Relaxed structures from a DFT study of these cases:
- tetrakis(dimethylamido)hafnium adsorbed on a full inhibitor layer of 1-hexyne (bound by BuCCH + OH* → C6H9* + H2O; 5.0 per nm²) on amorphous HfO2 with 6.7 OH per nm²
- the reaction Hf(NMe2)4 → HfC8H24N4(H)* (in which the surface's O-H bond parts, with what it took from the surface in brackets; Hf(NMe2)4 = tetrakis(dimethylamido)hafnium) at a full inhibitor layer of 1-hexyne (bound by BuCCH + OH* → C6H9* + H2O; 5.0 per nm²) on amorphous HfO2 with 6.7 OH per nm²
- the reaction O-H* + Hf(NMe2)4 → O-Hf(NMe2)3* + HNMe2 (Hf(NMe2)4 = tetrakis(dimethylamido)hafnium) at a full inhibitor layer of 1-hexyne (bound by BuCCH + OH* → C6H9* + H2O; 5.0 per nm²) on amorphous HfO2 with 6.7 OH per nm²
- tetrakis(dimethylamido)hafnium adsorbed on a full inhibitor layer of 1-hexyne (bound by BuCCH + OH* → C6H9* + H2O; 5.0 per nm²), less one molecule per cell, on amorphous HfO2 with 6.7 OH per nm²
- the reaction Hf(NMe2)4 → HfC8H24N4(H)* (in which the surface's O-H bond parts, with what it took from the surface in brackets; Hf(NMe2)4 = tetrakis(dimethylamido)hafnium) at a full inhibitor layer of 1-hexyne (bound by BuCCH + OH* → C6H9* + H2O; 5.0 per nm²), less one molecule per cell, on amorphous HfO2 with 6.7 OH per nm²
- the reaction O-H* + Hf(NMe2)4 → O-Hf(NMe2)3* + HNMe2 (Hf(NMe2)4 = tetrakis(dimethylamido)hafnium) at a full inhibitor layer of 1-hexyne (bound by BuCCH + OH* → C6H9* + H2O; 5.0 per nm²), less one molecule per cell, on amorphous HfO2 with 6.7 OH per nm²

They can include metastable forms and reference structures, such as a clean host or a free molecule. Learned potentials proposed many of the starting structures, and made any amorphous part.

A slab (C36H62Hf28O57), relaxed in r2SCAN+rVV10 with the first 49 atoms held:
183
Lattice="11.0452 0 0 -0.3012 10.8186 0 0 0 32.5" pbc="T T F"
H 3.936 6.808 6
O 4.147 7.473 6.655
H 0.503 1.544 7.021
H 2.618 3.776 7.005
O 1.034 0.885 7.479
O 1.971 3.436 7.627
H 6.892 8.544 7.691
O 1.544 9.102 7.869
O 9.528 8.735 8.066
Hf 3.057 7.979 8.209
H 4.377 10.627 8.22
O 2.018 6.307 8.3
O 4.565 9.685 8.312
O 6.901 8.257 8.61
Hf -0.088 9.996 8.559
O 10.165 4.413 8.75
Hf 2.333 1.742 8.914
O 4.261 1.958 8.916
Hf 1.026 4.792 8.981
H 6.879 6.044 8.958
O 9.872 0.572 9.287
O 6.962 5.309 9.578
O 7.571 2.533 9.751
Hf 8.725 8.243 9.782
O 1.72 0.124 9.932
Hf 5.617 9.168 10.042
O 1.548 3.061 10.13
Hf 8.717 4.309 10.109
O 3.958 7.954 10.117
Hf 5.618 2.347 10.356
O 9.403 6.454 10.389
O 10.53 9.066 10.431
O 5.564 0.263 10.567
Hf 8.797 1.012 10.78
O 7.66 9.826 10.836
O 0.983 5.385 10.872
O 5.046 4.194 10.951
O 6.887 7.56 10.973
O 9.74 2.813 11.216
Hf 6.206 5.764 11.69
O 1.466 8.172 11.661
Hf 0.733 10.249 11.7
Hf -0.152 6.857 11.828
Hf 0.517 3.438 11.92
O 7.726 4.499 11.956
O 4.279 2.079 12.061
O 6.846 1.814 12.203
Hf 3.387 7.977 12.179
O 5.192 9.052 12.168
O 9.967 0.192 12.26
O 1.002 1.497 12.357
O 4.186 6.139 12.365
Hf 5.142 0.304 12.644
O 10.282 5.04 12.588
O 2.791 10.183 12.562
Hf 7.384 8.693 12.738
Hf 4.068 3.958 12.846
O 9.394 8.123 12.803
O 2.086 4.055 13.18
O 6.798 6.851 13.398
O 6.706 10.457 13.475
Hf 7.432 3.171 13.581
O 5.807 4.361 13.661
O 0.426 9.927 13.724
O 0.374 6.862 13.913
Hf 10.78 1.083 13.995
O -0.023 3.166 14.204
O 8.849 1.775 14.286
O 3.033 8.103 14.273
O 4.443 0.087 14.572
Hf 10.256 5.146 14.57
O 3.867 2.777 14.767
O 8.281 4.737 14.753
Hf 10.135 8.6 14.756
Hf 2.214 10.087 14.774
O 7.837 8.686 14.924
O 6.493 1.879 14.99
Hf 7.868 0.18 15.128
O 1.564 1.237 15.103
Hf 1.931 3.374 15.137
O 3.29 5.286 15.247
H 4.776 7.303 15.193
Hf 7.412 6.584 15.274
Hf 1.905 6.8 15.392
O 9.567 10.511 15.366
O 9.453 6.83 15.597
O 0.784 5.031 15.812
O 0.918 8.63 15.816
O 5.372 6.908 15.854
Hf 4.824 1.503 15.957
H 10.406 2.411 16.577
O 6.509 0.01 16.69
H 8.868 3.226 16.886
H 5.879 9.95 16.916
C 3.071 10.543 16.934
Hf 4.514 5.208 16.96
C 9.661 2.63 17.344
C 6.842 5.488 17.299
C 2.874 3.518 17.399
C 5.528 3.164 17.5
C 2.657 6.776 17.51
H 9.233 1.664 17.638
H 0.784 1.062 17.794
H 8.764 8.479 17.802
C 2.132 2.651 17.862
C 7.843 5.924 17.864
C 3.585 10.173 17.987
H 9.896 6.254 18.072
H 10.858 4.208 18.152
C 6.074 2.452 18.339
C 1.238 1.729 18.536
C 10.293 3.349 18.528
C 2.164 6.504 18.601
C 8.96 6.484 18.594
C 8.846 7.996 18.783
H -0.094 8.347 18.925
H 9.839 10.576 18.862
H 7.85 1.638 19.089
H 5.287 9.741 19.115
H 1.833 1.077 19.182
H 9.505 3.744 19.179
C 4.752 5.537 19.17
C 4.192 9.706 19.217
H 7.922 8.225 19.326
H 3.947 8.642 19.328
C 6.819 1.822 19.411
C 0.168 2.465 19.36
C 10.053 8.54 19.523
H 9.017 5.997 19.577
H 6.401 0.845 19.666
H 0.573 5.966 19.831
C 9.938 10.025 19.801
H 10.619 1.714 19.885
C 1.652 6.157 19.904
H 0.666 3.068 20.126
H 2.128 5.209 20.188
H 4.198 0.749 20.275
H 7.146 3.736 20.345
H -0.224 10.407 20.318
C 4.997 5.735 20.354
H 9.062 10.252 20.417
H 10.173 7.991 20.466
C 3.777 10.494 20.466
C 6.832 2.731 20.65
H 1.477 8.165 20.672
H 2.711 10.331 20.657
H 5.807 2.845 21.021
C 1.932 7.216 20.973
H 3.011 7.38 21.01
H 6.462 7.796 21.165
H 8.759 2.084 21.34
H 7.491 6.39 21.329
H 5.658 10.193 21.457
C 7.746 2.198 21.743
C 5.405 6.008 21.721
C 4.589 10.09 21.688
C 6.643 6.913 21.786
H 4.43 9.024 21.89
H 7.42 1.194 22.04
H 5.618 5.07 22.251
H 4.592 6.488 22.286
H 0.351 6.573 22.281
C 1.421 6.807 22.346
H 7.996 9.19 22.643
H 4.729 1.156 22.743
H 8.111 4.114 22.686
H 1.916 5.878 22.652
H 9.08 7.811 22.794
C 4.554 0.092 22.924
C 7.782 3.109 22.963
H 1.144 8.817 23.105
C 6.998 7.349 23.2
C 8.197 8.288 23.227
H 3.203 10.79 23.201
H 6.79 3.2 23.414
C 1.648 7.889 23.391
H 2.713 8.115 23.496
H 6.131 7.847 23.65
H 8.462 2.734 23.73
H 7.198 6.466 23.818
H 4.86 10.614 23.782
H 8.449 8.596 24.243
H 1.273 7.593 24.372

A slab (C44H86Hf29N4O57), relaxed in r2SCAN+rVV10 with the first 49 atoms held:
220
Lattice="11.0452 0 0 -0.3012 10.8186 0 0 0 37.5" pbc="T T F"
H 3.936 6.808 6
O 4.147 7.473 6.655
H 0.503 1.544 7.021
H 2.618 3.776 7.005
O 1.034 0.885 7.479
O 1.971 3.436 7.627
H 6.892 8.544 7.691
O 1.544 9.102 7.87
O 9.528 8.735 8.066
Hf 3.057 7.979 8.209
H 4.377 10.627 8.22
O 2.018 6.307 8.3
O 4.565 9.685 8.312
O 6.901 8.257 8.61
Hf -0.088 9.996 8.559
O 10.165 4.413 8.75
Hf 2.333 1.742 8.914
O 4.261 1.958 8.916
Hf 1.026 4.792 8.981
H 6.879 6.044 8.958
O 9.872 0.572 9.287
O 6.962 5.309 9.578
O 7.571 2.533 9.751
Hf 8.725 8.243 9.782
O 1.72 0.124 9.932
Hf 5.617 9.168 10.042
O 1.548 3.061 10.13
Hf 8.717 4.309 10.109
O 3.958 7.954 10.117
Hf 5.618 2.347 10.356
O 9.403 6.454 10.39
O 10.53 9.066 10.431
O 5.564 0.263 10.567
Hf 8.797 1.012 10.78
O 7.66 9.826 10.836
O 0.983 5.385 10.872
O 5.046 4.194 10.951
O 6.887 7.56 10.973
O 9.74 2.813 11.216
Hf 6.206 5.764 11.69
O 1.466 8.172 11.661
Hf 0.733 10.249 11.7
Hf -0.152 6.857 11.828
Hf 0.517 3.438 11.92
O 7.726 4.499 11.956
O 4.279 2.079 12.061
O 6.846 1.814 12.203
Hf 3.387 7.977 12.179
O 5.192 9.052 12.168
O 9.95 0.179 12.266
O 0.984 1.488 12.36
O 4.184 6.144 12.368
O 10.291 5.043 12.587
O 2.766 10.194 12.593
Hf 5.158 0.321 12.679
Hf 7.382 8.712 12.737
O 9.403 8.113 12.805
Hf 4.087 3.949 12.882
O 2.097 4.022 13.184
O 6.81 6.862 13.385
O 6.673 10.435 13.522
Hf 7.451 3.162 13.566
O 5.831 4.392 13.667
O 0.415 9.911 13.725
O 0.402 6.866 13.914
Hf 10.742 1.071 13.994
O -0.03 3.154 14.204
O 8.841 1.766 14.304
O 3.023 8.118 14.276
O 4.402 0.054 14.609
Hf 10.286 5.135 14.562
O 8.31 4.736 14.734
Hf 10.112 8.602 14.749
O 6.455 1.887 14.847
O 3.886 2.786 14.849
Hf 2.195 10.104 14.754
O 7.873 8.659 14.912
O 1.54 1.213 15.108
Hf 1.958 3.306 15.13
Hf 7.818 0.181 15.203
O 3.33 5.34 15.179
Hf 7.434 6.568 15.235
H 4.835 7.352 15.218
Hf 1.899 6.813 15.377
O 9.563 10.5 15.393
O 9.483 6.811 15.616
O 0.828 5.037 15.78
O 5.428 6.909 15.849
O 0.927 8.639 15.846
Hf 4.98 1.382 16.046
H 8.876 3.256 16.384
H 10.197 2.109 16.639
O 6.531 0.16 16.718
Hf 4.509 5.161 16.836
C 9.43 2.704 17.14
C 3.307 0.103 17.164
C 6.829 5.368 17.2
C 2.779 3.672 17.385
C 2.93 6.712 17.518
H 8.722 2.007 17.593
C 5.484 3.035 17.644
H 10.717 4.321 17.579
H 9.324 8.118 17.56
H 7.661 8.597 17.803
C 1.923 2.96 17.897
H 9.817 10.611 17.95
C 7.54 6.004 17.97
H 0.628 1.335 18.072
C 10.051 3.659 18.139
C 1.832 6.757 18.065
C 2.348 10.407 18.064
H 4.7 9.049 18.244
H 8.444 0.095 18.334
C 8.55 8.22 18.325
H 0.006 5.875 18.42
C 6.194 2.756 18.608
H 9.272 4.29 18.575
C 0.988 2.177 18.67
H 0.665 9.416 18.702
H 0.049 7.579 18.782
C 9.097 10.602 18.772
C 0.628 6.658 18.858
C 8.261 6.835 18.903
H 5.896 7.996 19.031
C 1.631 9.714 19.119
C 10.873 2.999 19.232
C 4.436 5.287 19.152
H 9.187 6.359 19.222
C 5.137 8.755 19.199
H 6.333 10.39 19.16
H 4.388 0.395 19.332
H 8.154 2.828 19.285
H 2.165 8.777 19.31
C 8.977 9.221 19.371
H 9.698 0.533 19.504
H 1.555 1.744 19.491
C 7.159 2.623 19.684
H 7.647 6.929 19.813
H 4.366 8.328 19.841
H 9.923 8.915 19.833
H 10.249 2.346 19.852
H 0.233 3.763 19.903
N 5.735 9.951 19.87
H 7.218 1.581 20.035
C 3.977 4.731 20.145
C 4.974 0.105 20.208
H 8.248 9.205 20.191
H 1.485 5.38 20.342
C 0.953 6.33 20.32
H 0.739 0.129 20.458
H 6.941 4.585 20.522
C 1.41 10.447 20.465
H 2.445 0.427 20.597
H 5.405 1.01 20.645
H 1.669 7.061 20.702
H 2.334 3.618 20.776
C 6.944 3.552 20.885
H 10.11 5.468 20.914
H 3.995 10.441 20.926
H 3.87 2.86 21.085
C 3.36 3.837 21.11
H 10.197 7.196 21.149
C 10.782 6.273 21.237
H 5.952 3.395 21.316
H 6.266 7.291 21.383
H 9.008 3.41 21.491
H 4.629 6.698 21.551
H 0.643 8.805 21.624
H 2.385 8.914 21.627
H 8.767 0.387 21.71
C 1.471 9.52 21.673
H 9.845 10.12 21.795
C 8.014 3.349 21.949
C 5.465 7.118 22.121
Hf 6.243 9.818 22.104
H 7.923 2.337 22.361
C 8.975 10.473 22.358
H 4.404 1.258 22.576
C 3.292 4.328 22.557
H 2.883 5.344 22.569
H 8.062 5.377 22.698
C 0.133 6.044 22.688
N 8.088 9.384 22.718
H 0.672 5.105 22.787
H 5.839 6.356 22.815
N 5.13 8.349 22.824
H 0.931 0.198 23.007
H 1.431 3.364 23.038
H 4.306 4.41 22.968
H 0.793 6.841 23.046
C 1.432 10.276 22.995
C 7.917 4.363 23.08
H 9.629 0.206 23.241
H 9.643 8.056 23.198
H 2.367 10.813 23.162
N 6.188 0.509 23.413
C 5.044 1.39 23.447
H 2.824 2.408 23.417
C 2.445 3.43 23.449
H 10.314 5.998 23.35
H 5.348 2.446 23.475
H 3.237 7.755 23.529
H 6.934 4.327 23.559
C 8.704 8.437 23.611
H 8.037 7.592 23.79
H 1.282 9.604 23.843
H 8.67 4.184 23.852
C 4.191 8.152 23.901
H 4.431 1.208 24.343
H 3.998 9.097 24.409
H 7.848 0.074 24.643
C 6.999 0.752 24.598
H 7.372 1.786 24.616
H 4.579 7.431 24.634
H 8.942 8.898 24.583
C 2.393 3.915 24.89
H 1.999 4.933 24.945
H 3.394 3.928 25.33
H 6.402 0.609 25.51
H 1.762 3.277 25.513

A slab (C44H86Hf29N4O57), relaxed in r2SCAN+rVV10 with the first 49 atoms held:
220
Lattice="11.0452 0 0 -0.3012 10.8186 0 0 0 37.5" pbc="T T F"
H 3.936 6.808 6
O 4.147 7.473 6.655
H 0.503 1.544 7.021
H 2.618 3.776 7.005
O 1.034 0.885 7.479
O 1.971 3.436 7.627
H 6.892 8.544 7.691
O 1.544 9.102 7.87
O 9.528 8.735 8.066
Hf 3.057 7.979 8.209
H 4.377 10.627 8.22
O 2.018 6.307 8.3
O 4.565 9.685 8.312
O 6.901 8.257 8.61
Hf -0.088 9.996 8.559
O 10.165 4.413 8.75
Hf 2.333 1.742 8.914
O 4.261 1.958 8.916
Hf 1.026 4.792 8.981
H 6.879 6.044 8.958
O 9.872 0.572 9.287
O 6.962 5.309 9.578
O 7.571 2.533 9.751
Hf 8.725 8.243 9.782
O 1.72 0.124 9.932
Hf 5.617 9.168 10.042
O 1.548 3.061 10.13
Hf 8.717 4.309 10.109
O 3.958 7.954 10.117
Hf 5.618 2.347 10.356
O 9.403 6.454 10.39
O 10.53 9.066 10.431
O 5.564 0.263 10.567
Hf 8.797 1.012 10.78
O 7.66 9.826 10.836
O 0.983 5.385 10.872
O 5.046 4.194 10.951
O 6.887 7.56 10.973
O 9.74 2.813 11.216
Hf 6.206 5.764 11.69
O 1.466 8.172 11.661
Hf 0.733 10.249 11.7
Hf -0.152 6.857 11.828
Hf 0.517 3.438 11.92
O 7.726 4.499 11.956
O 4.279 2.079 12.061
O 6.846 1.814 12.203
Hf 3.387 7.977 12.179
O 5.192 9.052 12.168
O 9.951 0.177 12.265
O 0.985 1.488 12.358
O 4.19 6.148 12.371
O 10.291 5.045 12.591
O 2.763 10.192 12.596
Hf 5.166 0.324 12.68
Hf 7.386 8.71 12.736
O 9.402 8.113 12.81
Hf 4.088 3.946 12.88
O 2.096 4.033 13.172
O 6.818 6.861 13.384
O 6.68 10.433 13.517
Hf 7.452 3.164 13.568
O 5.831 4.392 13.668
O 0.412 9.909 13.727
O 0.397 6.868 13.921
Hf 10.746 1.069 13.993
O -0.025 3.156 14.198
O 8.846 1.767 14.299
O 3.017 8.11 14.278
O 4.406 0.048 14.607
Hf 10.28 5.141 14.568
O 8.306 4.741 14.747
O 6.451 1.877 14.825
O 3.879 2.779 14.827
Hf 10.11 8.606 14.759
Hf 2.197 10.104 14.751
O 7.872 8.665 14.918
O 1.543 1.209 15.101
Hf 1.959 3.314 15.115
Hf 7.823 0.182 15.2
O 3.309 5.332 15.176
Hf 7.432 6.577 15.241
H 4.826 7.361 15.196
Hf 1.886 6.817 15.389
O 9.567 10.506 15.409
O 9.48 6.82 15.629
O 0.812 5.038 15.793
O 5.418 6.918 15.828
O 0.926 8.639 15.855
Hf 4.982 1.376 16.038
H 10.045 2.531 16.335
H 8.463 3.235 16.627
O 6.534 0.164 16.709
Hf 4.508 5.172 16.819
C 9.306 2.74 17.106
C 3.332 0.086 17.158
C 6.825 5.413 17.215
C 2.798 3.673 17.376
H 8.965 1.773 17.486
C 5.487 3.122 17.545
C 2.923 6.72 17.531
H 0.479 1.414 17.66
H 10.445 4.423 17.667
H 9.402 8.157 17.733
C 1.901 2.937 17.773
H 7.72 8.572 17.948
C 7.569 6.001 17.992
C 2.359 10.377 18.04
C 1.859 6.716 18.143
C 9.905 3.624 18.184
H 4.931 8.941 18.219
C 0.903 2.103 18.399
C 6.156 2.629 18.449
H 0.08 5.772 18.54
C 8.6 8.185 18.477
H 9.829 10.719 18.457
H 0.664 9.376 18.636
H 8.09 10.815 18.581
H 9.113 4.103 18.766
H 0.079 7.477 18.93
C 0.687 6.57 18.973
C 8.319 6.761 18.961
H 1.432 1.483 19.116
H 8.096 2.341 19.136
C 10.856 2.895 19.119
C 4.453 5.206 19.149
H 5.918 7.764 19.123
C 1.613 9.695 19.08
C 8.994 10.559 19.144
H 9.246 6.253 19.226
C 5.188 8.564 19.211
H 4.616 0.268 19.258
H 2.15 8.765 19.308
C 7.079 2.325 19.524
H 6.47 10.112 19.492
C 8.955 9.121 19.611
H 10.287 2.193 19.738
H 4.298 8.155 19.687
H 0.284 3.604 19.808
H 6.939 1.313 19.913
H 7.723 6.795 19.889
H 9.393 0.441 19.977
N 5.728 9.684 20.049
C 4.006 4.577 20.103
H 9.912 8.842 20.064
C 4.668 10.708 20.221
H 7.101 4.335 20.284
H 0.667 0.12 20.368
H 1.601 5.297 20.433
C 1.032 6.227 20.427
H 8.213 8.985 20.415
C 1.342 10.449 20.408
H 2.371 0.436 20.556
H 2.379 3.391 20.62
C 6.99 3.322 20.684
H 3.829 10.229 20.731
H 5.335 0.727 20.819
H 1.712 6.986 20.826
H 3.926 2.65 20.935
C 3.39 3.612 20.998
H 10.269 5.221 21.027
H 5.99 3.298 21.123
H 10.184 6.959 21.179
H 9.037 3.083 21.31
C 10.851 6.102 21.326
H 4.154 6.622 21.524
H 5.837 7.065 21.459
H 0.608 8.74 21.469
C 1.362 9.519 21.615
H 2.323 8.991 21.661
C 8.036 3.05 21.754
H 7.903 2.031 22.147
C 4.99 6.932 22.158
Hf 6.114 9.403 22.296
H 8.87 10.248 22.309
C 3.278 4.02 22.47
H 2.907 5.047 22.535
H 8.086 5.075 22.492
H 9.793 8.753 22.492
H 4.287 0.638 22.721
C 0.177 5.998 22.799
H 5.269 6.097 22.814
H 0.544 0.082 22.86
H 1.354 3.146 22.853
H 4.278 4.037 22.923
C 7.949 4.064 22.886
N 4.728 8.149 22.916
C 9.005 9.364 22.949
C 1.113 10.243 22.93
H 0.896 5.198 22.961
H 2.689 2.065 23.121
N 7.772 8.624 23.099
H 2.266 0.049 23.201
H 5.228 2.063 23.182
H 0.63 6.929 23.154
C 2.369 3.098 23.267
C 5.005 1.02 23.449
H 6.967 4.034 23.368
H 10.356 5.788 23.427
N 6.204 0.207 23.482
H 2.768 7.669 23.506
H 8.708 3.895 23.655
H 8.694 6.853 23.78
H 0.943 9.545 23.753
C 3.725 7.994 23.936
H 9.379 9.719 23.921
H 6.966 6.995 24.144
C 7.9 7.552 24.062
H 4.505 1.027 24.428
H 7.384 1.696 24.407
H 3.569 8.941 24.457
H 7.97 0.034 24.612
C 7.076 0.651 24.554
H 4.025 7.234 24.672
C 2.346 3.427 24.753
H 1.997 4.449 24.923
H 8.151 7.95 25.057
H 3.349 3.349 25.182
H 1.689 2.753 25.309
H 6.56 0.596 25.524

A slab (C38H78Hf29N4O58), relaxed in r2SCAN+rVV10 with the first 49 atoms held:
207
Lattice="11.0452 0 0 -0.3012 10.8186 0 0 0 35" pbc="T T F"
H 3.936 6.808 6
O 4.147 7.473 6.655
H 0.503 1.544 7.021
H 2.618 3.776 7.005
O 1.034 0.885 7.479
O 1.971 3.436 7.627
H 6.892 8.544 7.691
O 1.544 9.102 7.87
O 9.528 8.735 8.066
Hf 3.057 7.979 8.209
H 4.377 10.627 8.22
O 2.018 6.307 8.3
O 4.565 9.685 8.311
O 6.901 8.257 8.61
Hf -0.088 9.996 8.559
O 10.165 4.413 8.75
Hf 2.333 1.742 8.914
O 4.261 1.958 8.916
Hf 1.026 4.792 8.981
H 6.879 6.044 8.958
O 9.872 0.572 9.287
O 6.962 5.309 9.578
O 7.571 2.533 9.751
Hf 8.725 8.243 9.782
O 1.72 0.124 9.932
Hf 5.617 9.168 10.042
O 1.548 3.061 10.13
Hf 8.717 4.309 10.109
O 3.958 7.954 10.117
Hf 5.618 2.347 10.356
O 9.403 6.454 10.389
O 10.53 9.066 10.431
O 5.564 0.263 10.567
Hf 8.797 1.012 10.78
O 7.66 9.826 10.836
O 0.983 5.385 10.872
O 5.046 4.194 10.951
O 6.887 7.56 10.973
O 9.74 2.813 11.216
Hf 6.206 5.764 11.69
O 1.466 8.172 11.661
Hf 0.733 10.249 11.7
Hf -0.152 6.857 11.828
Hf 0.517 3.438 11.92
O 7.726 4.499 11.956
O 4.279 2.079 12.061
O 6.846 1.814 12.203
Hf 3.387 7.977 12.179
O 5.192 9.052 12.168
O 9.958 0.184 12.269
O 0.995 1.494 12.342
O 4.182 6.123 12.36
O 2.796 10.187 12.548
Hf 5.149 0.295 12.643
O 10.283 5.034 12.593
Hf 7.381 8.704 12.739
Hf 4.051 3.944 12.817
O 9.399 8.105 12.782
O 2.082 4.032 13.162
O 6.757 6.896 13.466
O 6.691 10.468 13.485
Hf 7.471 3.161 13.591
O 5.799 4.331 13.633
O 0.436 9.911 13.721
O 0.374 6.873 13.904
Hf 10.787 1.073 13.99
O -0.036 3.157 14.215
O 2.985 8.098 14.236
O 8.859 1.766 14.296
O 4.447 0.077 14.565
Hf 10.235 5.153 14.577
Hf 10.142 8.613 14.74
O 3.87 2.781 14.839
O 8.278 4.721 14.831
O 7.93 8.77 14.84
Hf 2.236 10.083 14.76
O 1.588 1.218 15.043
O 6.509 1.892 14.993
H 5.703 5.005 15.02
Hf 7.9 0.156 15.14
Hf 1.897 3.357 15.117
O 3.198 5.198 15.273
Hf 7.465 6.697 15.358
Hf 1.888 6.831 15.379
O 9.618 10.538 15.395
O 9.484 6.844 15.606
O 0.759 5.045 15.803
O 0.936 8.617 15.846
O 5.811 5.511 15.899
Hf 4.87 1.473 15.965
O 6.55 0.053 16.703
C 3.014 10.566 16.946
Hf 4.18 5.017 17.053
H 6.123 10 17.117
H 0.68 0.851 17.203
O 2.957 6.785 17.173
C 6.949 7.677 17.311
C 2.55 3.404 17.472
H 10.658 2.187 17.614
C 5.455 3.075 17.572
C 1.653 2.595 17.715
H 8.906 3.996 17.68
H -0.118 9.659 17.818
C 0.543 1.676 17.909
H 2.963 7.292 17.989
H 0.229 5.163 18.096
C 3.378 10.498 18.118
H 8.178 5.466 18.316
C 6.359 3.354 18.357
C 6.939 8.093 18.463
C 8.578 4.487 18.604
H 9.548 8.895 18.595
H 10.416 6.562 18.731
H 9.419 0.466 18.799
C 10.406 9.548 18.771
C 10.83 5.585 18.998
C 7.452 3.663 19.247
C 4.366 5.767 19.174
C 0.362 1.11 19.321
C 10.284 0.074 19.352
H 6.093 0.228 19.427
H 0.045 9.031 19.452
C 3.757 10.336 19.513
H 1.298 0.644 19.639
H 7.854 2.713 19.627
C 9.751 4.67 19.56
H 4.918 1.48 19.748
H 0.593 5.742 19.718
H 4.061 9.291 19.665
H 10.182 3.689 19.792
C 7.02 8.47 19.863
C 5.18 0.448 19.989
H 0.161 1.925 20.018
H 7.464 9.469 19.961
H 7.058 4.199 20.12
H 2.873 10.493 20.146
H 8.802 7.306 20.161
C 4.122 6.283 20.261
H 6.013 8.531 20.29
H 9.647 10.76 20.387
H 2.808 2.166 20.524
H 2.029 3.752 20.529
H 9.375 5.064 20.511
H 2.245 8.115 20.608
H 7.326 6.508 20.685
C 7.852 7.469 20.676
H 3.738 3.617 20.915
C 2.77 3.13 21.051
H 7.544 0.771 21.438
C 5.427 0.316 21.486
C 3.8 6.917 21.529
C 2.426 7.606 21.561
H 6.505 2.175 21.701
H 1.645 6.843 21.654
H 4.574 7.66 21.768
H 0.73 9.786 21.835
H 5.264 10.079 21.75
C 6.636 1.119 21.94
H 5.436 4.61 21.935
H 4.532 0.655 22.024
C 8.13 7.935 22.099
H 8.61 8.921 22.065
H 1.138 1.317 22.182
H 0.346 2.903 22.198
H 9.973 6.822 22.326
H 3.839 6.192 22.354
N 2.448 2.962 22.451
C 1.166 2.315 22.641
H 7.024 4.141 22.554
H 7.185 8.073 22.639
H 3.112 9.364 22.577
C 2.328 8.608 22.703
C 6.074 4.63 22.825
C 0.971 9.291 22.781
H 8.556 5.975 22.936
C 9.024 6.958 22.852
H 6.798 1.042 23.017
H 6.307 5.685 23.036
H 0.177 8.57 22.983
H 2.549 8.101 23.649
H 0.947 10.047 23.568
H 0.945 2.191 23.708
H 0.66 4.936 23.724
N 5.449 3.972 23.949
H 9.249 7.307 23.862
Hf 3.453 3.54 24.112
H 0.988 6.574 24.31
H 4.779 1.047 24.54
C 1.048 5.506 24.571
H 7.255 3.258 24.79
N 2.403 5.106 24.881
H 3.453 0.017 25.106
C 6.368 3.852 25.063
C 4.056 0.907 25.353
H 6.731 4.834 25.404
H 0.369 5.35 25.425
N 3.24 2.091 25.526
H 2.996 6.964 25.719
H 5.886 3.36 25.912
C 2.962 5.89 25.963
H 3.985 5.572 26.185
H 4.633 0.669 26.261
H 1.582 1.103 26.393
C 2.273 1.941 26.586
H 1.679 2.851 26.689
H 2.373 5.787 26.888
H 2.756 1.739 27.554
